First-principles data

According to r2SCAN+D4, an atomically thin sheet of TlCaBr3 has an EA of 2.4 eV.

At the PBEsol level, the (101) facet of Li4SSe [P4/mmm, no. 123] (6.7 Å film) shows an EA of 1.3 eV.

At the PBEsol level, the (001) surface of GaSb [P42/mnm] (8.7 Å film) shows an EA of 4.2 eV. As measured, GaSb (zincblende, F-43m) has an electron affinity of 4.03 eV (300 K).

According to PBEsol, the (101) facet of PtTl2Cl4Br2 [I4/mmm, no. 139] (5.7 Å film) has an EA of 5.0 eV.

At the r2SCAN level, an atomically thin sheet of SnCu2Cl6 shows an EA of 5.0 eV.

According to PBEsol, the (001) facet of Y2SrF8 [C2, no. 5] (10.3 Å film) has an EA of 1.5 eV.

At the HSE06 level, the Se_S (q = 0) defect (site 2 of 5) in a sheet of SnHf2S5Se (27-atom cell) (remark: doubtful) shows an EA of 5.3 eV.

According to r2SCAN, the (100) facet of Y2MgBaO5 [Immm, no. 71] (7.5 Å film) has an EA of 1.3 eV.

At the PBEsol level, the (010) facet of Ga2In2STe5 [Cm, no. 8] (6.2 Å film) (remark: doubtful: the cells may differ in a second way, such as a distortion that only some of them made, so their differences needn't come from the stated change) shows an EA of 4.1 eV.

According to HSE06, the (010) facet of ZnHg2Te3 [Cc, no. 9] (6.8 Å film) has an EA of 3.7 eV.

At the r2SCAN+D3(BJ) level, an atomically thin sheet of RhClI2 [C2/m, no. 12] (1 layer) shows an EA of 4.5 eV.

At the r2SCAN level, the (100) surface of KCdAs [P4/nmm] (9.0 Å film) shows an EA of 2.6 eV.